Calculated properties

We ran PET-OMAD-S (machine-learned potential) on CdZn2STe2 (space group C222) and found that its ΔEf is -0.3 eV per atom. We ran DFT (LDA) on ZnBiI (space group Cmcm) (uniaxial strain ∥ [001]: -1.6%) (remark: without LO-TO splitting) and found that its highest-frequency Γ mode without LO–TO splitting is 200 1/cm. We ran r2SCAN+D3(BJ)-ATM on In3BP3As (space group R3m) and found that its density of states within about 0.2 eV of the Fermi energy is 0.040 states/eV per atom. We ran DFT-PBEsol on divanadium carbide (V2C) (space group P-31m) and found that its ΔEf is -0.5 eV per atom. Measurements on V2C (phase not stated) find a formation enthalpy of -146 kJ/mol, or -0.504 eV/atom (298 K).